DFT results

crystal; symmetry; system; theory; remark; result
single gas-phase pair of neutral H and Ti atoms; -; lowest potential curve found, separated-atom asymptote set to zero; scalar-relativistic r²SCAN; not checked against measurements; "interatomic potential at 0.05 Å 4496.1 eV; interatomic potential at 0.07 Å 2868.5 eV; interatomic potential at 0.1 Å 1711.4 eV; interatomic potential at 0.125 Å 1213.0 eV; interatomic potential at 0.15 Å 906.3 eV; interatomic potential at 0.2 Å 560.6 eV"
HfO2 in the polar orthorhombic Pca2_1 phase; -; (101)-oriented layer strained biaxially by -2%, whole-crystal polarization flip in which oxygen goes through the planes of metal atoms, by way of Pbcm; GGA-PBEsol; not checked against measurements; "barrier height for polarization switching 149.1 meV per formula unit; P_s = ΔP/2 along the c axis 66.5 μC/cm2"
hafnium diarsenide; Pnma, No. 62; r2SCAN cell and atomic positions, with c > a > b; GGA-PBEsol; -; mean Fermi velocity v_F 4.98 ×10⁵ m/s
a-SiO2 film with TiN(001) top and bottom electrodes and 1.7 × 10¹⁴ extra O atoms/cm²; -; heterointerface 2; LAK; "one small model of the interface; the same calculation in HSE06 failed its lab check on electron barriers"; hole injection barrier from the electrode Fermi level into the oxide valence band 3.92 eV
bare Pnma-NiSi(010) (shortest cell edge along b); -; "Mo atom (in Cl3MoO; bonded to O and 3 Cl, and to Si of the surface) of reacted MoOCl4 (split into Cl3MoO (on Ni and Si) and Cl (on Si)), adsorption density 0.89 nm⁻²"; PBEsol ΔSCF on r²SCAN+rVV10 geometries; "not checked against measurements; the thin slab distorts; the surface is metastable, as it has a lower form; other products may be lower; less sure for a transition metal in a compound"; Mo 3d5/2 core-electron binding energy shift (ΔCEBE) relative to Mo attached to O and 4 Cl in an isolated MoOCl4 molecule, after adding the adsorbate-free slab's work function -6.34 eV
sandwich of non-crystalline HfO2 between TaN(001) slabs (oxygen content raised by 4.8 atoms per nm²); -; model's 6 Ta atoms bonded to five N and two O in the electrode in a stack; PBEsol on r²SCAN geometries; "atoms' shifts narrowly missed their lab check; one small model of the interface; the stack has a lower, rebuilt form"; "mean Ta 4f XPS binding-energy shift (initial-state approximation, referenced to the mean line position inside the electrode) 1.04 eV; lowest Ta 4f binding energy shift in the initial-state approximation, relative to the average binding energy in the electrode interior 0.74 eV; highest initial-state Ta 4f chemical shift referenced to the mean peak position inside the electrode 1.29 eV"
gas-phase reaction SiCl3(CH2CH2CH3) + Si(NH2)(OSiH3)3 → Si(OSiH3)3(NHSiCl2(CH2CH2CH3)) + HCl; -; "second reactant: a molecular model of an amino group on oxide; surface modeled: silicon oxynitride"; ωB97X-D3(BJ); -; "ΔS of reaction at 1 bar and 298 K -63.3 J/(mol K); ZPE correction to ΔH_rxn -8.5 kJ mol⁻¹"
ruthenium aluminide; Pm-3m, No. 221; 0.2 at.% Ru-rich; PBEsol + transition-state theory with r²SCAN vibrations; "the same calculation in r2SCAN missed its lab check on diffusion in compounds; uses lower magnetic states in which it wasn't relaxed; a lower path may exist"; "activation energy for net-transport (non-tracer) diffusion of whole formula units at 300 °C 4.03 eV; log10[D_f.u. (cm² s⁻¹)] for net mass transport of complete formula units, not tracer diffusion, at 100 °C -59.3; log10[D_f.u. (cm² s⁻¹)] for net mass transport of complete formula units, not tracer diffusion, at 300 °C -40.1; log10[D_f.u. (cm² s⁻¹)] for net mass transport of complete formula units, not tracer diffusion, at 400 °C -34.8"
gaseous Co(iPr-amd); -; name: (N,N'-diisopropylacetamidinato)cobalt; binary-encounter-Bethe (BEB) theory on Hartree-Fock orbitals with an ωB97M-V threshold; "not checked against measurements; Hartree-Fock's electronic state may differ from DFT's"; "electron-impact ionization rate constant (Maxwellian EEDF, T_e = 2 eV) 1.8e-15 m³/s; electron-impact ionization rate constant (Maxwellian EEDF, T_e = 3 eV) 8.5e-15 m³/s; electron-impact ionization rate constant (Maxwellian EEDF, T_e = 5 eV) 4e-14 m³/s; electron-impact ionization rate constant (Maxwellian EEDF, T_e = 10 eV) 1.9e-13 m³/s"
kingstonite (Rh3S4); -; geometry optimized at the r²SCAN level, axis convention c < a < b; HSE; -; mean Fermi velocity v_F 3.54 ×10⁵ m/s
non-crystalline In–Ga–Zn oxide with [In]:[Ga]:[Zn] = 1:3:2; -; "In atom (neighbours O at 2.04, 2.13, 2.15 and 2.52 Å; nearest metal Ga at 2.92 Å; 2.04 Å from the defect) with the most spin in its sphere at an O vacancy (charge +1; the missing O was bonded to 2 In, 1 Ga and 1 Zn; nearest metals In at 2.0 Å, In at 2.0 Å, Ga at 2.2 Å, Zn at 2.5 Å and Zn at 3.6 Å)"; r²SCAN; "a learned potential made the glass; this form is never the stable one in HSE06"; "local s spin magnetization inside the PAW sphere 0.124 electrons; on-site p spin magnetisation within the PAW radius 0.072 electrons; d-orbital spin population in the atom's PAW sphere 0.004 electrons"
methylated amorphous SiO2 with 2.8 Si-CH3/nm² and 1.4 OH/nm² (model of SiOCH); -; "reaction [C3H8Si]H* + RuO4 → [C3H8Si]ORuO2(OH)* at a full inhibitor layer of (dimethylamino)trimethylsilane (bound by SiMe3(NMe2) + H* → SiC3H9* + C2H7N; 0.7 per nm²), 1.45 nm² periodic slab, gas held at 10 Pa"; transition-state theory on optB88-vdW//r²SCAN+rVV10; "not checked against measurements; an unconfirmed saddle; one patch of a glass that a learned potential made; the product can fall back, so it assumes a further step that takes 1 s; the slab may have a lower form; with estimated vibrations"; "log10 of the site-normalised net rate (s⁻¹) at 150 °C, parallel reactions not considered -7.8; log10 of the site-normalised net rate (s⁻¹) at 250 °C, parallel reactions not considered -7.3; log10 of the site-normalised net rate (s⁻¹) at 350 °C, parallel reactions not considered -8.1"
Sn interstitial in a-Ru50Ta50; -; initially placed in the largest voids and relaxed, averaged over sites; PBEsol on r²SCAN geometries; "the same calculation in r2SCAN missed its lab check; a learned potential made the glass; other atoms move most in some hops; some hops end in hardly any well; single hops understate the barrier to diffusion"; lowest single-hop migration barrier 1.68 eV
rock salt Al0.75Sc0.25N with O on 6.25% of the anion sites and compensating vacancies on 2.08% of the cation sites; -; stress-free, one quasi-random Al35Sc12N45O3 cell; r²SCAN; the same calculation in r2SCAN+rVV10 missed its lab check; energy relative to the wurtzite phase 198.8 meV per formula unit
a 4-atom Rh cluster on Cu(100); -; lowest form found, unreacted with the surface; r²SCAN+rVV10; "this method missed its lab check; a larger cell may hold a lower, longer shape"; "energy gain per atom on clustering of isolated adatoms (positive if clustering is favourable) 0.69 eV; reaction energy for cluster(N) → cluster(N−1) + isolated adatom, all adsorbed 1.19 eV; energy per atom above the bulk-metal reference 1.00 eV; average binding energy per atom of the supported cluster, free-atom reference (positive = bound) 4.79 eV; E_2 + E_2 − E_N (adsorbed clusters, N the total number of atoms) 1.37 eV"
Ca and Ti co-doped wurtzite GaN (16.7% and 16.7% of cation sites, respectively); -; (0001)-oriented film at 0% biaxial strain, single Ga32Ca8Ti8N48 special quasirandom structure; r²SCAN; not checked against measurements; "ε_⊥^S (static, E ⊥ c) 11.76; c-axis static dielectric constant, strain-clamped 14.10"